Simulation summary

PBEsol predicts that wurtzite GaN doped with 8.33% Gd on the cation sites ((0001) film, +3% biaxial strain, one Ga$_{44}$Gd$_4$N$_{48}$ SQS) (remark: not checked against measurements) has a longitudinal bulk acoustic wave velocity along the c axis, open circuit of 6.92 km/s.
r²SCAN predicts that wurtzite GaN with Mg on 8.33% of the cation sites and Nb on 4.17% of the cation sites (stress-free, one quasi-random Ga42Mg4Nb2N48 cell) (remark: not checked against measurements) has a longitudinal bulk acoustic wave velocity along the c axis, open circuit of 7.86 km/s.
r²SCAN predicts that w-Al$_{0.75}$Sc$_{0.25}$N with Mg at 6.25% of the metal sites and charge-balancing vacancies at 2.08% of the N sites (relaxed lattice parameters and positions (zero stress), one Al$_{33}$Sc$_{12}$Mg$_3$N$_{47}$ SQS, no configurational averaging) has a longitudinal bulk acoustic wave velocity along the c axis, open circuit of 9.09 km/s.
HSE06 gives wurtzite GaN doped with 25% Nd on the cation sites (relaxed lattice parameters and positions (zero stress), one Ga$_{36}$Nd$_{12}$N$_{48}$ SQS, no configurational averaging) (remark: not checked against measurements) a longitudinal bulk acoustic wave velocity along the c axis, open circuit of 6.44 km/s.
LDA gives Li and P co-doped wurtzite AlN (12.5% and 12.5% of cation sites, respectively) (relaxed lattice parameters and positions (zero stress), one Al$_{36}$Li$_6$P$_6$N$_{48}$ SQS, no configurational averaging) a longitudinal bulk acoustic wave velocity along the c axis, open circuit of 9.34 km/s.
r²SCAN gives wurtzite GaN doped with 25% Sc on the cation sites ((0001) film, -2% biaxial strain, one Ga$_{36}$Sc$_{12}$N$_{48}$ SQS) (remark: not checked against measurements) a longitudinal bulk acoustic wave velocity along the c axis, open circuit of 7.69 km/s.
r²SCAN predicts that wurtzite GaN doped with 33.3% La on the cation sites ((0001) film, +2% biaxial strain, one Ga$_{32}$La$_{16}$N$_{48}$ SQS) (remark: not checked against measurements) has a longitudinal bulk acoustic wave velocity along the c axis, open circuit of 5.58 km/s.
r²SCAN gives Li and Ta co-doped wurtzite AlN (4.17% and 4.17% of cation sites, respectively) (relaxed lattice parameters and positions (zero stress), one Al$_{44}$Li$_2$Ta$_2$N$_{48}$ SQS, no configurational averaging) a longitudinal bulk acoustic wave velocity along the c axis, open circuit of 9.93 km/s.
LDA gives Sr and Sn co-doped wurtzite AlN (8.33% and 8.33% of cation sites, respectively) (relaxed lattice parameters and positions (zero stress), one Al$_{40}$Sr$_4$Sn$_4$N$_{48}$ SQS, no configurational averaging) a longitudinal bulk acoustic wave velocity along the c axis, open circuit of 9.08 km/s.
r2SCAN+rVV10 gives wurtzite GaN with In on 8.33% of the cation sites ((0001) film at +2% biaxial strain, one quasi-random Ga44In4N48 cell) (remark: not checked against measurements) a longitudinal bulk acoustic wave velocity along the c axis, open circuit of 7.63 km/s.
r2SCAN+rVV10 gives Ca and Nb co-doped wurtzite GaN (33.3% and 16.7% of cation sites, respectively) (relaxed lattice parameters and positions (zero stress), one Ga$_{24}$Ca$_{16}$Nb$_8$N$_{48}$ SQS, no configurational averaging) (remark: not checked against measurements) a longitudinal bulk acoustic wave velocity along the c axis, open circuit of 4.82 km/s.
LDA predicts that wurtzite AlN doped with 33.3% Sb on the cation sites (relaxed lattice parameters and positions (zero stress), one Al$_{32}$Sb$_{16}$N$_{48}$ SQS, no configurational averaging) (remark: the gap is narrow, which makes responses unsure) has a longitudinal bulk acoustic wave velocity along the c axis, open circuit of 7.32 km/s.
r2SCAN+rVV10 predicts that Zn and V co-doped wurtzite AlN (16.7% and 8.33% of cation sites, respectively) (relaxed lattice parameters and positions (zero stress), one Al$_{36}$Zn$_8$V$_4$N$_{48}$ SQS, no configurational averaging) (remark: the gap is narrow, which makes responses unsure) has a longitudinal bulk acoustic wave velocity along the c axis, open circuit of 9.67 km/s.
r²SCAN gives wurtzite GaN doped with 33.3% Gd on the cation sites ((0001) film, -3% biaxial strain, one Ga$_{32}$Gd$_{16}$N$_{48}$ SQS) (remark: not checked against measurements) a longitudinal bulk acoustic wave velocity along the c axis, open circuit of 6.15 km/s.
r²SCAN predicts that wurtzite Ga$_{0.75}$Sc$_{0.25}$N doped with 4.17% Y on the cation sites (relaxed lattice parameters and positions (zero stress), one Ga$_{34}$Sc$_{12}$Y$_2$N$_{48}$ SQS, no configurational averaging) (remark: not checked against measurements) has a longitudinal bulk acoustic wave velocity along the c axis, open circuit of 7.13 km/s.
PBEsol gives Mg and Zr co-doped wurtzite AlN (8.33% and 8.33% of cation sites, respectively) ((0001) film, +1% biaxial strain, one Al$_{40}$Mg$_4$Zr$_4$N$_{48}$ SQS) (remark: not checked against measurements) a longitudinal bulk acoustic wave velocity along the c axis, open circuit of 9.28 km/s.
HSE06 gives Mg-doped wurtzite ZnO with Mg on 50% of cation sites, confined to alternate (0001) planes (σ = 0, Zn$_{24}$Mg$_{24}$O$_{48}$ supercell) (remark: not checked against measurements) a longitudinal bulk acoustic wave velocity along the c axis, open circuit of 7.10 km/s.
LDA predicts that Ca and Zr co-doped wurtzite GaN (8.33% and 8.33% of cation sites, respectively) ((0001) film, 0% biaxial strain, one Ga$_{40}$Ca$_4$Zr$_4$N$_{48}$ SQS) (remark: not checked against measurements) has a longitudinal bulk acoustic wave velocity along the c axis, open circuit of 7.28 km/s.
r²SCAN predicts that Mg and Zr co-doped wurtzite AlN (16.7% and 16.7% of cation sites, respectively) (relaxed lattice parameters and positions (zero stress), one Al$_{32}$Mg$_8$Zr$_8$N$_{48}$ SQS, no configurational averaging) has a longitudinal bulk acoustic wave velocity along the c axis, open circuit of 8.71 km/s.
LDA gives wurtzite Ga$_{0.75}$Sc$_{0.25}$N doped with 8.33% Gd on the cation sites (relaxed lattice parameters and positions (zero stress), one Ga$_{32}$Sc$_{12}$Gd$_4$N$_{48}$ SQS, no configurational averaging) (remark: not checked against measurements) a longitudinal bulk acoustic wave velocity along the c axis, open circuit of 6.65 km/s.
PBEsol predicts that Hf-doped wurtzite Al$_{0.75}$Sc$_{0.25}$N with Hf on 6.25% of cation sites and charge-compensating vacancies on 2.08% of cation sites ((0001) film, 0% biaxial strain, one Al$_{32}$Sc$_{12}$Hf$_3$N$_{48}$ SQS) (remark: not checked against measurements) has a longitudinal bulk acoustic wave velocity along the c axis, open circuit of 7.99 km/s.
r²SCAN predicts that wurtzite Al0.67Sc0.33N with Ga on 8.33% of the cation sites ((0001) film at +2% biaxial strain, one quasi-random Al28Sc16Ga4N48 cell) (remark: not checked against measurements) has a longitudinal bulk acoustic wave velocity along the c axis, open circuit of 8.25 km/s.
r2SCAN+rVV10 predicts that Zn$_{0.67}$Mg$_{0.33}$O in the wurtzite structure with 6.25% of its O atoms removed without charge compensation (relaxed lattice parameters and positions (zero stress), one Zn$_{32}$Mg$_{16}$O$_{45}$ SQS, no configurational averaging) (remark: not checked against measurements) has a longitudinal bulk acoustic wave velocity along the c axis, open circuit of 6.42 km/s.
PBEsol gives Zn and Ta co-doped wurtzite AlN (4.17% and 2.08% of cation sites, respectively) (relaxed lattice parameters and positions (zero stress), one Al$_{45}$Zn$_2$TaN$_{48}$ SQS, no configurational averaging) a longitudinal bulk acoustic wave velocity along the c axis, open circuit of 10.07 km/s.
r²SCAN gives wurtzite AlN doped with 16.7% Cr on the cation sites (relaxed lattice parameters and positions (zero stress), one Al$_{40}$Cr$_8$N$_{48}$ SQS, no configurational averaging) (remark: the gap is narrow, which makes responses unsure) a longitudinal bulk acoustic wave velocity along the c axis, open circuit of 9.35 km/s.
LDA gives Zn and Zr co-doped wurtzite AlN (8.33% and 8.33% of cation sites, respectively) (relaxed lattice parameters and positions (zero stress), one Al$_{40}$Zn$_4$Zr$_4$N$_{48}$ SQS, no configurational averaging) a longitudinal bulk acoustic wave velocity along the c axis, open circuit of 9.45 km/s.
PBEsol gives Mg and Si co-doped wurtzite GaN (16.7% and 16.7% of cation sites, respectively) ((0001) film, -2% biaxial strain, one Ga$_{32}$Mg$_8$Si$_8$N$_{48}$ SQS) (remark: not checked against measurements) a longitudinal bulk acoustic wave velocity along the c axis, open circuit of 8.52 km/s.
PBEsol predicts that wurtzite AlN with Si on 4.17% of the cation sites and C on 4.17% of the anion sites (stress-free, one quasi-random Al46Si2C2N46 cell) has a longitudinal bulk acoustic wave velocity along the c axis, open circuit of 10.85 km/s.
HSE06 gives wurtzite GaN with Ca on 12.5% of the cation sites and compensating vacancies on 4.17% of the N sites (stress-free, one quasi-random Ga42Ca6N46 cell) (remark: not checked against measurements) a longitudinal bulk acoustic wave velocity along the c axis, open circuit of 7.23 km/s.
PBEsol gives wurtzite AlN with compensating vacancies on 2.08% of the cation sites and compensating vacancies on 2.08% of the N sites (stress-free, Al47N47 cell) a longitudinal bulk acoustic wave velocity along the c axis, open circuit of 10.38 km/s.
r²SCAN gives Mg and Ge co-doped wurtzite GaN (16.7% and 16.7% of cation sites, respectively) (relaxed lattice parameters and positions (zero stress), one Ga$_{32}$Mg$_8$Ge$_8$N$_{48}$ SQS, no configurational averaging) (remark: not checked against measurements) a longitudinal bulk acoustic wave velocity along the c axis, open circuit of 8.00 km/s.
r2SCAN+rVV10 predicts that wurtzite GaN with Zn on 16.7% of the cation sites and Ti on 16.7% of the cation sites ((0001) film at 0% biaxial strain, one quasi-random Ga32Zn8Ti8N48 cell) (remark: not checked against measurements) has a longitudinal bulk acoustic wave velocity along the c axis, open circuit of 7.59 km/s.